{"compound": "Σ51 (551)[1-10] symmetric tilt grain boundary in fcc Rh", "method": "DFT (r2SCAN)", "remark": "this method missed its lab check", "γ_GB [J m-2]": 1.31, "interfacial excess volume per unit area [Å]": 0.24}
{"compound": "low-density non-crystalline InGaZnO4 (mass density 5.24 g/cm³)", "system": "Ga atom (bonded to 4 O; 3.89 Å from the defect) at an O vacancy holding one H (charge +1; as H on metal; the missing O was bonded to 1 Ga and 2 Zn; nearest metals Ga at 1.6 Å, Zn at 2.0 Å, Zn at 2.1 Å, Zn at 3.4 Å and Ga at 3.6 Å)", "method": "DFT (r2SCAN)", "remark": "such values missed their lab check; a learned potential made the glass", "⁷¹Ga quadrupolar coupling constant C_Q [MHz]": 12.2, "quadrupolar asymmetry": 0.17}
{"compound": "AbA-BcB-CbC-stacked 3-layer WSe2", "system": "site order: bottom to top, uppercase = anion", "method": "DFT (LDA)", "remark": "not checked against measurements; the LDA lacks long-range dispersion", "interlayer binding energy E_b per interface [meV/Å²]": 12.99}
{"compound": "ScRh3B", "space_group": "Pm-3m", "system": "r2SCAN structure", "method": "LAK", "average carrier speed at the Fermi level [×10⁵ m/s]": 3.36}
{"compound": "isolated neutral Cr–As atom pair", "system": "pair energy minus the sum of the isolated-atom energies, lowest state found", "method": "scalar-relativistic LDA", "remark": "not checked against measurements", "interaction energy ΔE_int at 0.25 Å [eV]": 8406.7, "interaction energy ΔE_int at 0.3 Å [eV]": 5467.2, "interaction energy ΔE_int at 0.35 Å [eV]": 3768.6, "interaction energy ΔE_int at 0.4 Å [eV]": 2597.3, "interaction energy ΔE_int at 0.45 Å [eV]": 1798.0, "interaction energy ΔE_int at 0.5 Å [eV]": 1280.4}
{"compound": "GaAs (F-43m) with N on 6.25% of the As sites (1.4×10²¹ cm⁻³)", "system": "periodic array of neutral dopants, at the undoped r2SCAN lattice, no spin-orbit coupling", "method": "LAK on r2SCAN geometries", "remark": "not checked against measurements", "theoretical host bandgap before doping [eV]": 1.404, "theoretical lowest unoccupied minus highest occupied band energy in the doped supercell over the k-point set [eV]": 0.659}
{"compound": "bare RuAl(110) surface", "system": "surface Ru atom (bonded to H, 6 Al and 4 Ru, and to C of the adsorbate; 0.1 Å above the adsorbate-free surface's top heavy atom) beside intact adsorbed HCHO, adsorbate coverage of 1.00 per nm²", "method": "r2SCAN+rVV10", "bonded Ru–H distance [Å]": 1.78, "minimum bond distance r_min(Ru–Al) [Å]": 2.50, "longest Ru–Al bond [Å]": 2.76, "Ru-Ru bond length (min) [Å]": 2.85, "maximum Ru–Ru bond length [Å]": 3.05, "bond length between surface Ru and adsorbate C [Å]": 2.15}
{"compound": "SiO2 on Si(110)", "system": "Si dangling bond (backed by three Si, a centre of the Pb family) near the interface, 0.9 Å into the Si from interface 1, total charge 0, reaction: Si• + NH3 → Si-NH2 + H", "method": "RPBE", "remark": "one path at one site in one model; the released atom ends up bonded, not free; an end point may not be fully relaxed; not checked against measurements", "energy change from the isolated neutral dangling bond and gaseous NH3 to the final state [eV]": 1.15}
{"compound": "amorphous Al2O3 with 7.2 OH/nm²", "system": "MoCl5 adsorbed on a full inhibitor layer of acetic acid (bound by AcOH + OH* → C2H3O2* + H2O; 5.4 per nm²), less one molecule per cell,, lateral cell area: 1.11 nm²", "method": "r2SCAN+rVV10", "remark": "one patch of a glass that a learned potential made; the reference layer relaxed to a lower form; the slab has a lower form", "shortest Mo–O distance between the molecule and an inhibitor (Mo in the molecule, O in the inhibitor) [Å]": 2.01, "height of the precursor Mo atom above the topmost heavy atom of the undisturbed layer [Å]": 0.0, "net charge of the adsorbed molecule by Bader charge analysis [e]": -0.23}
{"compound": "NbC", "space_group": "Fm-3m", "system": "cleavage on the (110) plane, cut between atomic planes 1.58 Å apart, with Nb and C outermost on both sides", "method": "PBEsol on rescaled r2SCAN geometries", "remark": "not checked against measurements; may be of another magnetic state; may depend on the slab's thickness", "relaxed cleavage energy (sum over both faces, 1×1 cell) [J m-2]": 6.74}
{"compound": "Si2 Ti1", "space_group": "Fddd, no. 70", "system": "isolated [100] nanowire with a diameter of 0.58 nm, made, a < b < c setting, 9 atoms per wire unit cell, composition Ti3Si6", "method": "PBEsol on rescaled r2SCAN geometries", "remark": "partly reconstructed from the ideal cut", "smeared DOS at E_F (Fermi level inside the gap) [states/(eV atom)]": 0.268}
{"compound": "gaseous GeCl2", "method": "PBE0-D3(BJ)", "dipole moment of the molecule, μ [D]": 2.10, "orbital energy of the HOMO [eV]": -8.22, "theoretical HOMO-LUMO energy gap [eV]": 5.13, "zero-point correction [kJ mol⁻¹]": 5.6, "standard molar entropy at 298 K [J/(mol K)]": 296, "harmonic wavenumber of the strongest infrared band [1/cm]": 380}
{"compound": "gaseous Al(CH3CH(CH3)O)I2", "system": "10 Pa in 100 Pa of N2", "method": "unimolecular rate theory on r2SCAN-D4//PBE0-D3(BJ)", "remark": "the same calculation in ωB97M-V missed its lab check on main-group rates", "lg(k/s⁻¹) at 100 °C, total for one-step unimolecular decomposition": -5.3, "lg(k/s⁻¹) at 200 °C, total for one-step unimolecular decomposition": -0.8, "lg(k/s⁻¹) at 300 °C, total for one-step unimolecular decomposition": 2.1, "lg(k/s⁻¹) at 400 °C, total for one-step unimolecular decomposition": 3.8, "temperature at which the total single-step unimolecular decomposition rate constant reaches 0.01 s⁻¹ [°C]": 170}
{"compound": "monoclinic (P21/c) Hf0.5Zr0.5O2 with B on 12.5% of the cation sites and compensating vacancies on 3.12% of the O sites", "system": "stress-free, one quasi-random Hf14Zr14B4O62 cell", "method": "HSE06 on r2SCAN+rVV10 geometries", "remark": "not checked against measurements", "highest occupied state relative to that of the ferroelectric Pca2_1 phase (anion alignment) [eV]": -0.21, "conduction band minimum relative to that of the polar Pca21 phase (aligned at the anions) [eV]": 0.00}
{"compound": "chlorine-passivated silicon (110) surface", "system": "neutral In atom on Si's site, 1.25 nm² slab cell", "method": "r2SCAN+rVV10", "remark": "includes the strain of a crowded layer", "mean In–host bond length ⟨d⟩ at a site in the outermost atomic layer [Å]": 2.62, "mean In–host bond distance with In in the 2nd atomic layer [Å]": 2.55, "⟨d(In–host)⟩ for In in atomic layer 3 [Å]": 2.54, "mean length of the In atom's bonds to the host (in the fourth atomic layer) [Å]": 2.54, "average bond length between an In atom in the sixth atomic layer and its host neighbors [Å]": 2.53, "mean length of the In atom's bonds to the host (in the top atomic layer, without that site's Cl) [Å]": 2.50}
{"compound": "gas-phase reaction e + SiH3F → SiH2F + H⁺ + 2e", "method": "ωB97M-V//ωB97X-D3(BJ)", "remark": "not checked against measurements", "thermochemical threshold at 0 K [eV]": 17.46}
{"compound": "Al1 N1", "system": "O interstitial, net charge: +1, unpaired electrons: 1", "method": "DFT-PBEsol", "on-site IFC of O (softest axis) [eV/Å²]": 3.0, "on-site force constant of O along the intermediate principal axis [eV/Å²]": 20.5, "largest eigenvalue of the on-site force-constant matrix of O [eV/Å²]": 37.4}
{"compound": "gas-phase DI channel e⁻ + IrCl(CO)2 → 2e⁻ + Ir(CO)2⁺ + Cl", "method": "ωB97M-V//ωB97X-D3(BJ)", "remark": "not checked against measurements; a ground state's spin is unsure", "thermochemical threshold at 0 K [eV]": 12.26}
{"compound": "rutile TiO2 with 2 Ga_Ti and 1 V_O per 8-f.u. cell", "system": "most stable configuration found, (110)-oriented film coherently strained on SnO2, P1 symmetry, axes of the ideal rutile cell with a ≤ b, monodomain, 0 K, fixed strain", "method": "DFT-PBEsol", "remark": "the same calculation in r2SCAN+rVV10 missed its lab check; for one orientation of the dopants; the cell is polar, so this may be a frozen ferroelectric's response; undoped rutile TiO2 comes out much too soft", "min. principal dielectric constant (static)": 34.1, "intermediate principal static relative permittivity": 38.9, "largest principal zero-frequency dielectric constant": 41.5}
{"compound": "densified SiO2 glass", "system": "one H2 molecule, most stable site in a single supercell, center 2.64 Å from the nearest unperturbed host atom, shortest guest–host distance d(H–O) = 2.47 Å, static", "method": "r2SCAN+rVV10", "remark": "the glass is a bond-switching model", "net Bader charge on the molecule [e]": 0.00, "molecular bond length [Å]": 0.745, "maximum displacement magnitude among the glass matrix atoms [Å]": 0.07, "E_strain (glass) [eV]": 0.01}
{"compound": "SiF3(ads) → SiF2(ads) + F(ads) on Ni-terminated δ-Ni2Si(100) (axes b < a < c)", "method": "optB88-vdW//rev-vdW-DF2", "remark": "the same calculation in rev-vdW-DF2 missed its lab check", "forward activation barrier from the adsorbed reactant [eV]": 0.95}
{"compound": "(110) surface of MgF2", "system": "top Mg atom (originally bonded to 5 F) carrying 2 NMe2 (the surface has 2 F fewer), lateral cell area of 1.58 nm²", "method": "r2SCAN+rVV10", "remark": "a state may be metastable", "Bader atomic charge of Mg [e]": 1.76, "overall QTAIM (Bader) charge of the ligands [e]": -1.65, "displacement of the Mg atom toward the vacuum [Å]": 0.93, "length of the shortest bond between Mg and a surface atom [Å]": 2.04, "remaining back-bond count of the Mg atom to the surface": 4}
{"compound": "amorphous In-Sn-Zn-O (In:Sn:Zn = 1:1:1)", "method": "hybrid DFT (HSE06)", "remark": "a learned potential made the glass; not checked against measurements; this method's gaps are too narrow, to judge by measurements on In-Ga-Zn oxides; larger cells give narrower gaps", "theoretical gap with band-tail states included [eV]": 2.08}
{"compound": "bare W(110) versus amorphous Si3N4 with 4.3 NH2 and 4.3 NH per nm²", "system": "initial uptake of MoOF4 after the inhibitor acetylacetone (enol) (100 Pa; a full layer wherever it stays), P_prec = 10 Pa", "method": "transition-state theory on r2SCAN+rVV10 (no better than guessing on published processes)", "remark": "this method missed its lab check on sticking probabilities; first steps on ideal surfaces, not a film's selectivity; one patch of a glass that a learned potential made; the limits are for a further step that takes 1 s or no time; the slab has a lower form; this approach missed its lab check on selectivity; uptake on W(110) may be too high", "lower bound on the base-10 logarithm of the uptake rate on W(110) relative to Si3N4 at 550 °C": 3.6, "upper limit of log10 of the uptake rate on W(110) over that on Si3N4 at 550 °C": 6.4}
{"compound": "gaseous RuI4⁺", "system": "doublet, cation of: ruthenium tetraiodide", "method": "ωB97M-V//ωB97X-D3(BJ)", "relative electronic energy of the quartet state (doublet = 0) [eV]": 0.32}
{"compound": "bare Mo(110)", "system": "reaction [C4H9S]* + GaCl3 → Cl* + [C4H9S]GaCl2* at a full inhibitor layer of butanethiol (bound by BuSH → C4H9S* + ½ H2; 5.9 per nm²), less one molecule per cell,, 1.54 nm² cell, gas at 10 Pa", "method": "transition-state theory on optB88-vdW//r2SCAN+rVV10", "remark": "not checked against measurements; from a constrained structure, not a true saddle; other bonds change too; the top may be a constrained point on the way into the layer; with estimated vibrations", "log10 of the net rate per site in s⁻¹ at 150 °C, for this reaction in the absence of competing ones": -0.8, "log10 of the net rate per site in s⁻¹ at 250 °C, for this reaction in the absence of competing ones": -0.7, "log10 of the net rate per site in s⁻¹ at 350 °C, for this reaction in the absence of competing ones": -0.6}
{"compound": "the reaction Ru(EtCp)2* → Ru(EtCp)* + (EtCp)* on Ru(0001) precovered with 7.5 NH per nm²", "system": "1.59 nm² cell", "method": "rev-vdW-DF2", "remark": "this method missed its lab check on clean surfaces' barriers; a lower path, on which other bonds change too, may exist; the path may rise further; only an estimate, as no saddle converged", "forward activation barrier from the adsorbed reactant [eV]": 2.25, "transition-state level on the energy profile, with the gas-phase reactant as zero [eV]": 1.17}
{"compound": "gas-phase dissociative electron attachment e⁻ + AlCl(SMe) → AlCl + SMe⁻", "method": "PBE0-D3(BJ)//ωB97X-D3(BJ)", "remark": "not checked against measurements", "thermochemical threshold at 0 K [eV]": 0.20}
{"compound": "a shorted capacitor of polar (Pca21) Hf0.5Zr0.5O2 (111) between N-ended VN(111) electrodes", "system": "6 cation planes thick, ordered alloy, rock-salt VN strained to fit the film, abrupt single-domain model, polarization counted from cubic fluorite, planes counted from the interface that the polarization points away from", "method": "r2SCAN+rVV10", "remark": "not checked against measurements; the electrode is strained by up to 6.9%; an electrode reconstructed", "DOS at the Fermi level in cation layer 1 [per eV per cation]": 0.0067, "DOS at the Fermi level in cation layer 2 [per eV per cation]": 0.00032, "DOS at the Fermi level in cation layer 3 [per eV per cation]": 1.9e-05, "DOS at the Fermi level in cation layer 4 [per eV per cation]": 8.7e-05, "DOS at the Fermi level in cation layer 5 [per eV per cation]": 0.0018, "DOS at the Fermi level in cation layer 6 [per eV per cation]": 0.034}
{"compound": "β-Si3N4(0001) surface with 6.0 NH2 and 6.0 NH groups per nm²", "system": "N atom (in C4H11NSi; bonded to 2 C and Si) of the adsorbed product of the step N-SiH2(NEt2)* + H → N-SiH2(NEtCHMe)* + H2 (earlier: SiH2(NEt2)2 binds at N-H and loses NEt2 as HNEt2), adsorbate coverage of 0.67 per nm²", "method": "r2SCAN on r2SCAN+rVV10 geometries", "remark": "the product may have lower forms", "Bader effective charge of nitrogen in the ground state [e]": -1.58, "Bader charge on N in the core-hole state, including the charge of the hole [e]": -1.36, "site-resolved N spin moment in the electronic ground state [μB]": 0.11, "spin moment on the nitrogen atom in the core-hole final state [μB]": 0.06, "Bader electrons gained by the adsorbate upon core-hole creation (overestimates the charge transfer)": 0.12}
{"compound": "gas-phase reaction Mo(O)HCl2 → MoOCl + HCl", "method": "PBE0-D3(BJ)", "remark": "not checked against measurements", "enthalpy of reaction at 298 K [kJ mol⁻¹]": 242.7, "reaction entropy at 298 K and 1 bar [J/(mol K)]": 146}
{"compound": "rutile TiO2", "system": "(101) film clamped to the lattice of WO2, space group P1, the ideal rutile cell's axes", "method": "DFT (LDA)", "remark": "not checked against measurements; undoped rutile TiO2 comes out much too soft", "average polar shift of Ti in the a direction [Å]": 0.001, "polar displacement parallel to b averaged over titanium sites [Å]": 0.001, "average Ti polar off-centering along c [Å]": 0.003, "point-charge polarization with formal ionic charges [μC cm⁻²]": 0.7}